DFT results

Compound & Space group & Case & Functional & Remark & Result \\
\hline
adsorbate-free Co(0001) & - & surface Co atom (bonded to H and 9 Co, and to 2 B of the adsorbate; level with the adsorbate-free surface's top heavy atom) beside reacted B2H6 (split into B2H5 (on Co) and H (on Co)), adsorbed at a surface density of 1.19 × 10¹⁴ per cm² & PBEsol ΔSCF on r²SCAN+rVV10 geometries & its lab check passed, but had no case like this; its calibration, in a metal, may not carry over; other products may be lower; about the mean of a spin-split line & E_B(Co 2p3/2) (E_F = 0, calibrated to one experimental line) 778.41 eV \\
gas-phase ion-pair formation e⁻ + Al(allyl)2 → Al(allyl)⁺ (rearranged) + allyl⁻ + e⁻ & - & - & PBE0-D3(BJ)//ωB97X-D3(BJ) & not checked against measurements & reaction threshold energy from thermochemistry at 0 K 8.37 eV \\
the gas-phase reaction Ti(nBu)(NMe2)3 → TiH(NMe2)3 + C4H8 & - & C4H8: 1-butene & transition-state theory on r²SCAN-D4//ωB97M-V & not checked against measurements & log10(k∞/s⁻¹) at 200 °C -4.1; log10(k∞/s⁻¹) at 300 °C -1.2; log10(k∞/s⁻¹) at 400 °C 0.9 \\
Pca2₁ ZrO2 with 6.25% Gd on cation sites, compensated by vacancies on 1.56% of O sites & - & ε = -1% (biaxial), (001) film, Zr30Gd2O63 SQS supercell, uniform P reversal, spacer and polar layers trading places & r²SCAN+rVV10 & - & mean anion travel with respect to the cation sublattice 0.533 Å; Z* of an anion averaged over its travel -2.03 e \\
the reaction HF* + O* → OH* + F* on Mo(321) & - & - & rev-vdW-DF2 & not checked against measurements & energy change of the surface reaction, each species adsorbed on its own -1.35 eV \\
amorphous Si3N4 with 4.3 NH2 and 4.3 NH per nm² & - & reaction Mo(CO)6 → MoC6O6(NH2)* (in which the surface's Si-N bond parts, with what it took from the surface in brackets) at a full inhibitor layer of HCOOH (bound by HCOOH + NH2* → CHO2* + NH3; 4.3 per nm²), less one molecule per cell,, 1.16 nm² cell, gas at 10 Pa & transition-state theory on HSE06-D3(BJ)//r²SCAN+rVV10 & not checked against measurements; an unconfirmed saddle; its edge-sharing tetrahedra may be unusually reactive; one patch of a glass that a learned potential made; the slab has a lower form; with estimated vibrations & log10 of the surface reaction rate constant relative to the adsorbed state, k in s⁻¹, T = 250 °C -1.3 \\
cubic RhAl intermetallic & Pm-3m & isolated [110] wire in vacuum, 1.2 nm in diameter,, modeled as a periodic Al18Rh18 cell of 36 atoms & RPBE on rescaled r²SCAN geometries & this method missed its lab check on elements' work functions & work function 4.13 eV \\
gaseous SiI2⁺ & - & doublet, cation of: diiodosilylene & ωB97X-D3(BJ) & - & harmonic vibrational frequency of mode 1 of 3 (ascending order) 90 1/cm; harmonic vibrational frequency of mode 2 of 3 (ascending order) 341 1/cm; harmonic vibrational frequency of mode 3 of 3 (ascending order) 508 1/cm \\
aqueous half-reaction [MoOCl2(H2O)3] + e⁻ ⇌ [MoCl2(OH)2(H2O)2]⁻ & - & - & ωB97M-V/SMD//B3LYP-D4 with no outer waters and a literature proton hydration energy & this method missed its lab check; the method's mean absolute error on like measurements is 0.49 V & E°_red (vs. SHE) -0.34 V \\
(101) surface of α-cristobalite SiO2 with 4.9 Q³ silanols/nm² & - & band of the wag of NH2 bonded to Hf (mixed with the Hf-N stretch of NH2 bonded to Hf; one mode per cell) at the reacting site after the step O-HfCl3* + NH3 → O-HfCl2(NH2)* + HCl (earlier: HfCl4 binds at O-H and loses Cl as HCl), in-plane cell area of 1.6 nm² & r²SCAN+rVV10 & the product may have lower forms; less sure, as it couples to atoms that were held & participation of the named motion in the band 59 % \\
gas-phase reaction WF6(PMe3) → WF6 + PMe3 & - & - & PBE0-D3(BJ) & - & W-P bond length to the leaving ligand in the reactant 2.615 Å; total Mayer-Wiberg bond order to the leaving ligand 0.58; inverse compliance constant of the breaking bond 124 N/m; net Bader charge on the leaving group in the reactant 0.43 e; electronic bond dissociation energy without fragment relaxation 207 kJ/mol \\
Ta at the (20-21)[1-210] symmetric tilt grain boundary in hcp Ru & - & 1.39 solute atoms per nm² & r²SCAN & this method missed its lab check & minimum segregation energy over all sites, relative to the most stable bulk Ru site (negative if bound) -0.54 eV \\
hydroxylated α-Al2O3(0001), with 15.3 bridging OH per nm² & - & Cl atom (in Cl2HHfO; bonded to Hf; accepting an H bond from O; Cl-Hf 2.43 Å) of the adsorbed product of the step O-HfCl3* + H2O → O-HfCl2(OH)* + HCl (earlier: HfCl4 binds at O-H and loses Cl as HCl), coverage 0.73 per nm² & PBEsol ΔSCF on r²SCAN+rVV10 geometries & not checked against measurements; the product may have lower forms & Cl 2p3/2 binding energy shift relative to Cl bonded to Hf in gas-phase HfCl4 -3.07 eV \\
In in place of one Ir atom 4.4 Å below the Ir(111) surface & - & - & r²SCAN+rVV10 on rescaled rev-vdW-DF2 geometries & the same calculation in rev-vdW-DF2 missed its lab check on pure metals & energy change on replacing one iridium atom with indium drawn from gaseous InH3 less 3/2 H2, the removed atom going to solid iridium -1.44 eV \\
[Ru(NO3)(H2O)5]2+ (solvent: water) & - & octahedral, doublet, ligand bound by 1 O; ligand, in any protonation state: nitrate & B3LYP-D4/C-PCM with no outer waters & - & bond length r(O-H) at the H bearing the most positive charge 0.975 Å; zero-point energy correction 382.1 kJ/mol; coordination number of Ru 6 \\
C & Fd-3m & La on C's site, charge -1 & r²SCAN & - & distance of the lanthanum atom from its nominal lattice position 0.00 Å \\
HCl on amorphous Ta2O5 with 4.7 OH/nm² & - & non-dissociative adsorption, θ = 0.79 nm⁻² & r²SCAN+rVV10 & one small patch, and a learned potential made the glass; the surface is metastable, as it has a lower form; at best metastable, as a reacted form is lower in r2SCAN+rVV10 & net charge of the adsorbed species by Bader partitioning -0.04 e; vacuum level shift ΔE_vac due to adsorption 0.20 eV \\
ionizing electron–molecule collision e + Pd(OAc) → OAc + Pd⁺ + 2e in the gas phase & - & - & r²SCAN-D4//ωB97X-D3(BJ) & not checked against measurements & reaction threshold energy from thermochemistry at 0 K 11.33 eV \\
the reaction C2H4* → 2 CH2* on Si-terminated NiSi2(111) & - & - & optB88-vdW//rev-vdW-DF2 & not checked against measurements & energy change of the surface reaction, each species adsorbed on its own 0.93 eV \\
amorphous indium gallium zinc oxide with an atomic ratio of In:Ga:Zn = 2:1:1 & - & O atom (of a hydroxyl; neighbours Ga at 2.02 Å (which has 3 O), In at 2.19 Å (5 O), In at 2.29 Å (7 O); H at 1.043 Å; 1.04 Å from the defect) at interstitial H (charge -1; as a hydroxyl; nearest metals Ga at 2.4 Å, In at 2.7 Å, In at 2.7 Å, In at 2.8 Å and In at 2.8 Å) & LAK on r²SCAN geometries & such values missed their lab check; a learned potential made the glass; metals trap two of the electrons, and in HSE06 such forms are almost never as stable as charge +1 & ¹⁷O NMR quadrupolar coupling parameter C_Q 3.24 MHz; quadrupole asymmetry parameter η 0.74 \\
Al(C2H5)2Cp adsorbed on Al-terminated γ-TiAl(110) & - & - & detailed balance with unit sticking on optB88-vdW//rev-vdW-DF2 & the same calculation in rev-vdW-DF2 missed its lab check on binding energies; some starts fell apart, so it may be short-lived & log10(k_d/s⁻¹) for desorption at 200 °C 7.1; log10(k_d/s⁻¹) for desorption at 300 °C 9.2; log10(k_d/s⁻¹) for desorption at 400 °C 10.6 \\
(111) surface of silicon with one H atop every top-layer Si atom & - & etch step (*Si)3SiF + H2O(g) → (*Si)2SiF(OH) + *SiH (H2O breaking the Si-Si back bond), surface area of 1.15 nm² per cell & ωB97M-V//r²SCAN+rVV10 & not checked against measurements & pre-reaction adsorption energy, negative for a bound state -0.21 eV; ΔE_rxn (separated reactants → product) -0.31 eV \\
gas-phase reaction Ru(cymene) + Si(OH)4 → RuH(OSi(OH)3)(cymene) & - & second reactant: a molecular model of a silanol, in a model with no Si-H; surface modeled: silica; cymene: p-cymene & PBE0-D3(BJ)//ωB97X-D3(BJ) (ωB97X-V for some structures) & not checked against measurements & enthalpy of reaction at 298 K -175.3 kJ/mol \\
amorphous indium gallium zinc oxide with an atomic ratio of In:Ga:Zn = 3:1:2 & - & In atom (bonded to 5 O; 3.91 Å from the defect) at an O vacancy holding one H (charge +1; as H on metal; the missing O was bonded to 4 In; nearest metals In at 2.1 Å, In at 2.3 Å, In at 2.3 Å, In at 2.5 Å and Ga at 3.5 Å) & LAK on r²SCAN geometries & such values missed their lab check, which had only other elements; a learned potential made the glass & ¹¹⁵In C_Q -176 MHz \\
hydrogenated a-SiC containing 42 atom % H (Si40C44H60 supercell) & - & reaction Si-CH3 + H2O → Si-OH + CH4 of one molecule with one Si-CH3 bond, at one typical 1.89 Å bond of the attacked SiC4 unit, leaving-group C attached to 3 H and 1 Si, its other bonds at 104°, 109° and 122° to this one & rev-vdW-DF2 on r²SCAN+rVV10 geometries & the same calculation in r2SCAN+rVV10 missed its lab check on reaction energies; the glass is a bond-switching model & reaction energy ΔE (from the isolated molecule and bare glass, byproduct released as gas, negative if favorable) -1.21 eV \\
HfI4 + SiH3N(CH3)2 → Hf(N(CH3)2)I3 + SiH3I (ligand exchange, gas phase) & - & - & transition-state theory with Eckart tunneling on PBE0-D3(BJ)//ωB97X-D3(BJ) & not checked against measurements & log₁₀[k_∞(100 °C)/(cm³ molec⁻¹ s⁻¹)] -19.9; log₁₀[k_∞(200 °C)/(cm³ molec⁻¹ s⁻¹)] -19.0; log₁₀[k_∞(300 °C)/(cm³ molec⁻¹ s⁻¹)] -18.4; log₁₀[k_∞(400 °C)/(cm³ molec⁻¹ s⁻¹)] -17.9 \\
cluster of 3 copper atoms on an octahedrally coordinated (1T) PtSe2 monolayer & - & - & r²SCAN+rVV10 & this method missed its lab check; reactions weren't searched for, so a lower one may exist & energy of a surface-bond-breaking form relative to the ground-state intact form -2.28 eV \\
one Cu atom on free-standing pristine monolayer 1H-WSe2, at 6% biaxial tension & - & at the transition state for passing through & r²SCAN+rVV10 & - & magnitude of z relative to the sheet midplane 0.00 Å; electrons lost by Cu according to Bader charge analysis 0.12 e; Hirshfeld atomic spin moment, Cu 0.10 μ_B; total spin moment of the cell 1 μ_B; minimum Cu–W separation 2.37 Å; minimum Cu–Se separation 2.54 Å \\
short-circuited VN(111)/AlN(0001)/VN(111) capacitor with a wurtzite film and N-terminated electrodes & - & 8 cation monolayers, rocksalt VN epitaxially strained to the film, atomically sharp interfaces, monodomain, layers counted along P & r²SCAN+rVV10 & not checked against measurements; the electrode is strained by up to 5.6%; an electrode reconstructed & cation–anion polar displacement along the film normal in cation plane 1 0.57 Å; cation–anion polar displacement along the film normal in cation plane 2 0.60 Å; cation–anion polar displacement along the film normal in cation plane 3 0.59 Å; cation–anion polar displacement along the film normal in cation plane 4 0.59 Å; cation–anion polar displacement along the film normal in cation plane 5 0.59 Å; cation–anion polar displacement along the film normal in cation plane 6 0.60 Å \\
the gas-phase reaction CH3C(CH3)NCCH → CH3CNCCH + CH3 & - & - & CCSD(T)//PBE0-D3(BJ) & not checked against measurements & reaction enthalpy at 298 K 389.1 kJ/mol \\
adsorbate-free Cu(111) & - & surface Cu atom (bonded to 9 Cu, and to Cl of the adsorbate; level with the adsorbate-free surface's top heavy atom; one of 6 alike) beside reacted GeCl2 (split into Ge (on Cu) and 2 × Cl (on Cu)), adsorbed at a surface density of 1.14 × 10¹⁴ per cm² & r²SCAN ΔSCF on r²SCAN+rVV10 geometries & its lab check passed, but had no case like this; other products may be lower & E_B(Cu 2p3/2) (E_F = 0, calibrated to one experimental line) 932.61 eV; Cu 2p3/2 relative binding energy (substrate line set to zero) -0.19 eV; initial-state component of the Cu 2p3/2 binding energy shift with respect to the substrate line -0.38 eV; final-state (screening) contribution to the Cu 2p3/2 binding energy shift from the substrate line 0.19 eV \\
hexagonal La2O3 & P-3m1 & N on O's site, on the 1a site with 6 La + 6 O neighbours at a mean 2.94 Å & r²SCAN & this charge state isn't settled & d_min(N–O), q = +3 1.27 Å; distance of the N atom from the lattice site, charge +3 0.27 Å; d_min(N–O), q = +2 1.38 Å; distance of the N atom from the lattice site, charge +2 0.15 Å \\